Computed values

According to r2SCAN, the Ru-Ga compound Ru₂Ga₃ in I4/mmm, no. 139 (remark: without LO-TO splitting) has a highest zone-center phonon frequency of 241 cm-1.
At the r2SCAN+rVV10+SOC level, the Cr-Ir compound Cr₂Ir in Cmcm, no. 63 (strained +1.12% in shear between [100] and [010]) shows a density of states within about 0.2 eV of the Fermi level of 1.033 states/eV per atom, an energy relative to the unstrained cell of 0.731 meV/atom and a shear stress of 1.683 GPa.
According to AM05, CuSi₂P₃ in Imm2, no. 44 has a formation energy of -0.19 eV/atom.
At the LDA level, ordered Sn₀.₅Ge₁.₅C in P3m1, no. 156 (2.5 GPa) shows a lowest optical phonon at the zone centre (negative if imaginary) of 69.02 cm⁻¹.
According to PBEsol, RbLiZnSe₂ (rubidium lithium zinc selenide) in I-4m2, no. 119 has a volume of 23.6 Å³/atom.
According to LDA (VWN), Sn₃S₅Se in Cm, no. 8 has a theoretical smallest direct gap of 1.059 eV.
At the PET-OMAD-S (machine-learned potential) level, MoHfTaC₃ (molybdenum hafnium tantalum carbide) in Imm2, no. 44 shows a volume of 11.1 Å³/atom.
According to PBEsol, MgCuP (magnesium copper phosphide) in P-62m, no. 189 has a lowest optical phonon at the zone centre (negative if imaginary) of 91.08 cm⁻¹.
At the mBEEF level, Na₂BeS₂ (sodium beryllium sulfide) in Ibam, no. 72 shows a formation energy of -1.28 eV/atom.
At the SOGGA level, CoNi2CuAl4 in Pmmm shows a formation energy of -0.54 eV/atom.
At the PET-OMat-S (machine-learned potential) level, BaZrAs2 in P63/mmc shows a shear modulus (Hill average) of 34.49 GPa, a Young's modulus (Hill average) of 87.36 GPa, an elastic constant C11 of 93.12 GPa, an elastic constant C12 of 39.09 GPa, an elastic constant C13 of 47.27 GPa and an elastic constant C33 of 111.9 GPa.
According to PET-MAD-S 1.6+D3(BJ) (machine-learned potential), Rb2CdF2Cl2 in I4/mmm (remark: without LO-TO splitting) has a highest zone-center phonon frequency of 339 cm-1.
According to PBEsol, the Ru-Ni-Rh compound RuNiRh in I4mm, no. 107 has a formation energy of 0.08 eV/atom.
According to HSEsol, Gd₃AlC (gadolinium aluminum carbide) in Pm-3m, no. 221 (remark: without LO-TO splitting) has a highest zone-center phonon frequency of 252 cm-1.
At the HISS level, Zr2Mo2C3 in R-3m shows a volume of 12.4 Å³/atom.
According to r2SCAN, ordered Ba₀.₅Sr₀.₅Au₂ in C2/m, no. 12 has a density of states within about 0.4 eV of the Fermi level of 0.341 states/eV per atom.